We ran r²SCAN on orthorhombic V<sub>2</sub>Pd<sub>3</sub> [Cmcm] and found that its formation energy from the elements is -0.18 eV atom⁻¹. When Ti2TaMo3 [P3m1] is calculated with HSE06 (remark: doubtful: it includes the strain energy of another functional's geometry), the formation energy from the elements is -0.06 eV atom⁻¹. When tetragonal Ti<sub>5</sub>RhSb<sub>2</sub> [I4/mcm] is calculated with r²SCAN, the formation energy from the elements is -0.58 eV atom⁻¹. We ran PBEsol on tetragonal U<sub>2</sub>SiGeO<sub>8</sub> [I-4] and found that its formation energy from the elements is -2.68 eV atom⁻¹. We ran rVV10 on a sheet of PbCdI4 [C2/m] (1 layer) and found that its formation energy from the elements is -0.85 eV atom⁻¹. We ran r²SCAN+rVV10 on Mg4Hg4SeSTe6 [Cm, monoclinic] (remark: doubtful: it includes the strain energy of another functional's geometry) and found that its formation energy from the elements is -0.61 eV atom⁻¹. When orthorhombic Cu<sub>3</sub>NiO<sub>4</sub> [Fmmm] is calculated with PBEsol (remark: doubtful), the formation energy from the elements is -0.68 eV atom⁻¹. When monoclinic La<sub>4</sub>B<sub>2</sub>O<sub>4</sub>N [Cm] is calculated with SevenNet-l3i5 (machine-learned potential), the formation energy from the elements is -2.30 eV atom⁻¹. When tetragonal ZrCoCu<sub>2</sub> [I4/mmm] is calculated with r²SCAN, the formation energy from the elements is -0.09 eV atom⁻¹. When tetragonal Ca<sub>5</sub>Au<sub>4</sub>Ge [P4/mmm] is calculated with r²SCAN+SOC (remark: doubtful: it includes the strain energy of another functional's geometry), the formation energy from the elements is -0.78 eV atom⁻¹. We ran PET-OMat-S (machine-learned potential) on trigonal PtNiAgAl<sub>3</sub> [P3m1] and found that its formation energy from the elements is -0.43 eV atom⁻¹. We ran MACE-MPA-0 (machine-learned potential) on tetragonal Nb<sub>4</sub>VGa<sub>3</sub> [I4/mcm] and found that its formation energy from the elements is -0.36 eV atom⁻¹. We ran SevenNet-0 (machine-learned potential) on orthorhombic Cs<sub>2</sub>CuMnI<sub>3</sub>Cl<sub>3</sub> [Fmm2] and found that its formation energy from the elements is -1.16 eV atom⁻¹. When monoclinic Hf<sub>2</sub>Zr<sub>2</sub>CoRuSi<sub>4</sub> [Cm] is calculated with MACE-MPA-0 (machine-learned potential), the formation energy from the elements is -0.90 eV atom⁻¹. We ran r²SCAN on orthorhombic SrLaAuSTe<sub>2</sub> [Cmcm] and found that its formation energy from the elements is -1.58 eV atom⁻¹. We ran BEEF-vdW on orthorhombic perovskite magnesium titanate [Pnma] and found that its formation energy from the elements is -2.95 eV atom⁻¹. In the lab, MgTiO3 (geikielite, rhombohedral, R-3) shows a formation enthalpy of -1573 kJ/mol (298 K). When AlInGa2P3Sb [Pm, monoclinic] is calculated with PET-OMat-S (machine-learned potential), the formation energy from the elements is -0.31 eV atom⁻¹. We ran WC on tetragonal Ti<sub>4</sub>TaN<sub>4</sub> [I4/m] (remark: doubtful: it includes the strain energy of another functional's geometry) and found that its formation energy from the elements is -1.90 eV atom⁻¹. We ran PET-OMAD-S (machine-learned potential) on hexagonal Ru<sub>7</sub>Rh<sub>2</sub>Pt [P-6m2] and found that its formation energy from the elements is 0.02 eV atom⁻¹. When monoclinic TaNbMoWSe<sub>8</sub> [Pm] is calculated with BEEF-vdW (remark: doubtful: it includes the strain energy of another functional's geometry), the formation energy from the elements is -0.66 eV atom⁻¹. When triclinic Mg<sub>4</sub>ZnSTe<sub>2</sub>Se<sub>2</sub> [P1] is calculated with LDA (remark: doubtful: it includes the strain energy of another functional's geometry), the formation energy from the elements is -0.99 eV atom⁻¹. When Na2ThAg2Se4 [C2/m] is calculated with r²SCAN, the formation energy from the elements is -1.20 eV atom⁻¹. We ran vdW-DF-C09 on monoclinic MgHgZn<sub>2</sub>Se<sub>2</sub>S<sub>2</sub> [Cm] and found that its formation energy from the elements is -0.78 eV atom⁻¹. We ran PBEsol on cubic Cr<sub>4</sub>CuTe<sub>8</sub> [F-43m] and found that its formation energy from the elements is -0.15 eV atom⁻¹. When orthorhombic Sr<sub>8</sub>ZnAg [Cmmm] is calculated with r²SCAN, the formation energy from the elements is -0.07 eV atom⁻¹. When trigonal Cd<sub>3</sub>Hg<sub>3</sub>SeTe<sub>5</sub> [P3m1] is calculated with PET-OMat-S+D3(BJ) (machine-learned potential), the formation energy from the elements is -0.22 eV atom⁻¹. When CrB-type YGe is calculated with r²SCAN, the formation energy from the elements is -1.00 eV atom⁻¹. We ran OFR2 on TiW2NbO8 [Cmm2] (remark: doubtful: it includes the strain energy of another functional's geometry) and found that its formation energy from the elements is -2.42 eV atom⁻¹. When BaPd2GaSb [P4/nmm] is calculated with PET-OMAD-S (machine-learned potential), the formation energy from the elements is -0.75 eV atom⁻¹. We ran LDA on monoclinic Mo<sub>3</sub>IrPt<sub>2</sub> [P2/m] (remark: doubtful: it includes the strain energy of another functional's geometry) and found that its formation energy from the elements is -0.37 eV atom⁻¹. We ran r²SCAN on orthorhombic hafnium monoboride (HfB) [Cmcm] and found that its formation energy from the elements is -0.78 eV atom⁻¹. Measurements on HfB (phase not stated) find a formation enthalpy of -47 kcal/mol, or -1.02 eV/atom (298 K). When IrBi2O6 [Pc, monoclinic] is calculated with r²SCAN+D3(BJ)-ATM, the formation energy from the elements is -1.07 eV atom⁻¹.